DFT results

At the MS0 level, a (101)-oriented slab of LaRu$_2$Sb$_2$ (thickness: approx. 8 Å, indexing: ordered cell, substitution: P for outermost Sb) shows a WF of 4.36 eV.
At the HSE level, the (10-10) surface of BaRh2Sb (space group R-3m) (6.5 Å film) shows a WF of 3.62 eV.